Calculated properties

SiH3 adsorbed on α-quartz SiO2(0001) with 9.7 geminal silanols per nm², coverage 0.70 per nm², intact | HSE06-D3//r²SCAN+rVV10 (remark: the same calculation in r2SCAN+rVV10 missed its lab check) | energy of adsorption, negative when adsorption is favorable: -0.23 eV
NH₃ on fluorinated wurtzite ZnO(0001) (5.6 bridging F/nm²), molecular adsorbate, areal density 0.92 nm⁻² | ωB97M-V//r²SCAN+rVV10 (remark: not checked against measurements; the slab has an unscreened polarization field; a bond of the surface opens) | energy of adsorption, negative when adsorption is favorable: -1.31 eV
acetylacetone (enol) adsorbed on hydroxylated α-Al2O3(0001), with 15.3 bridging OH per nm², molecular adsorbate, areal density 0.73 nm⁻² | rev-vdW-DF2//r²SCAN+rVV10 (remark: not checked against measurements) | energy of adsorption, negative when adsorption is favorable: -0.74 eV
O adatom on clean Cu(110), coverage of 0.93 nm⁻² | rev-vdW-DF2 (remark: the same calculation in r2SCAN+rVV10 missed its lab check) | energy of adsorption, negative when adsorption is favorable: -4.69 eV | adsorption energy using one-half the total energy of free O₂ as the zero: -1.61 eV
trisilylamine adsorbed on Si(111), with one H on each top Si atom, coverage 0.87 per nm², intact | rev-vdW-DF2//r²SCAN+rVV10 (remark: not checked against measurements) | energy of adsorption, negative when adsorption is favorable: -0.36 eV
CF₂ adsorbed on Mo(110)-(2×1)-O with 0.5 ML O in threefold hollows, molecular adsorbate, areal density 0.89 nm⁻² | vdW-DF2 (remark: not checked against measurements) | energy of adsorption, negative when adsorption is favorable: -1.66 eV
SiCl₂I₂ on Si-terminated tetragonal MoSi₂(112) | rev-vdW-DF2 (remark: this method missed its lab check; an adsorbate has partly split) | E_ad (negative = bound): -0.95 eV | formation energy referenced to gas-phase HCl, SiH₄, HI and H₂: -3.82 eV
fluorinated m-HfO₂(1̄11) (18.3 F/nm²) with adsorbed C₂H₂, molecular adsorbate, areal density 0.76 nm⁻² | HSE06-D3//r²SCAN+rVV10 (remark: not checked against measurements; the surface is metastable, as it has a lower form) | energy of adsorption, negative when adsorption is favorable: -0.40 eV
SiMe2Cl2 adsorbed on bare TiN(100), molecular adsorbate, areal density 0.86 nm⁻² | r²SCAN+rVV10 (remark: this method missed its lab check; partly dissociated, with a bond stretched by over 18%; at best metastable, as a reacted form is lower in r2SCAN+rVV10) | energy of adsorption, negative when adsorption is favorable: -1.60 eV
HfCl4 adsorbed on GaN(0001), with H on three in four of the top Ga atoms, molecular adsorbate, areal density 0.95 nm⁻² | r²SCAN+rVV10 (remark: not checked against measurements; the slab has an unscreened polarization field; a bond of the surface opens) | energy of adsorption, negative when adsorption is favorable: -2.17 eV
Br adatom on clean Ru(0001), coverage of 0.99 nm⁻² | r²SCAN+rVV10 (remark: this method missed its lab check) | energy of adsorption, negative when adsorption is favorable: -3.97 eV | adsorption energy using one-half the total energy of free Br₂ as the zero: -2.80 eV
cyclo-CH₂CH₂CH₂CH₂CH₂CH₂CH₂CH₂ adsorbed on Rh(111) | optB88-vdW//rev-vdW-DF2 (remark: the same calculation in rev-vdW-DF2 missed its lab check) | E_ad (negative = bound): -0.99 eV | formation energy relative to CH₄(g) and H₂(g): 4.47 eV